Simulation summary

compound & case & functional & remark & lattice thermal conductivity at 300 K for a defect concentration of 1 × 10¹⁷ cm⁻³ [W m-1 K-1] & phonon heat conductivity for 1 × 10¹⁸ defects per cubic centimetre at 300 K [W m-1 K-1] & phonon contribution to the thermal conductivity at 300 K with 1 × 10¹⁹ defects per cm³ [W m-1 K-1] & 300 K lattice thermal conductivity at a defect density of 1E20 cm-3 [W m-1 K-1] \\
\hline
cubic diamond (carbon) & Sr at a substitutional site, q = +1, 3 unpaired spins, without phonon-carrier scattering & r2SCAN + T-matrix and Boltzmann transport & this method missed its lab check on dopants that give free carriers; leaves out scattering by the defect's spin or reorientation & 2310 & 2110 & 1330 & 386 \\